According to r2SCAN ΔSCF on r2SCAN+rVV10 geometries, a C atom (in a molecule with no bond to the surface; bonded to H and 2 C) of intact adsorbed hexafluoroacetylacetone (enol) on amorphous SiO2 with 4.1 Si-CH3 per nm² (coverage 0.69 per nm²) (remark: not checked against measurements; one small patch, and a learned potential made the glass; at best metastable, as a reacted form is lower) has a C 1s BE shift from C bonded to H and 2 C in Hhfac vapor of -1.29 eV, an initial-state part of the C 1s shift (relative to C bonded to H and 2 C in gaseous Hhfac) of -0.40 eV and a final-state (screening) part of the C 1s shift (relative to C bonded to H and 2 C in gaseous Hhfac) of -0.89 eV. At the PBEsol ΔSCF on r2SCAN+rVV10 geometries level, a C atom (in C13H17Hf; bonded to H, 2 C and Hf; one of 8 alike) of the adsorbed product of the step O-H* + Hf(MeCp)2Me(OMe) → O-Hf(MeCp)2Me* + MeOH on HfO2(-111) (monoclinic, hydroxylated, 2.3 terminal OH nm⁻² + 2.3 bridging OH nm⁻²) (0.76 nm⁻² coverage) (remark: not checked against measurements; the product may have lower forms) shows a core-level C 1s binding-energy shift (relative to C bonded to H, 2 C and Hf in gaseous Hf(MeCp)2Me(OMe), 1.42, 1.42 and 2.50 Å from its heavy neighbours) of -0.32 eV. According to PBEsol ΔSCF on r2SCAN+rVV10 geometries, a C atom (in C9H24NO3Si, which has no bond to the surface; bonded to 2 H and 2 C) of reacted (3-aminopropyl)triethoxysilane (turned into C9H24NO3Si (with H from the slab, with no bond to the surface)) on Ru(0001) fully covered with fcc-site H (0.63 nm⁻² coverage) (remark: not checked against measurements; other products may be lower; the hole is probably overscreened in this small cell) has a core-level C 1s binding-energy shift (relative to C bonded to 2 H and 2 C in gaseous APTES, after adding the adsorbate-free surface's work function) of 0.85 eV. At the PBEsol ΔSCF on r2SCAN+rVV10 geometries level, a C atom (in CH3; bonded to 3 H, and to Si of the surface) of reacted AlMe2(OiPr) (split into C4H10AlClO (with Cl from the slab, with no bond to the surface) and CH3 (on Si)) on Cl-terminated Si(100)-(2×1) (one Cl per dimer atom) (0.85 nm⁻² coverage) (remark: not checked against measurements; other products may be lower) shows a C 1s CLS (reference: C bonded to 3 H and Al in AlMe2(OiPr) gas) of -0.43 eV.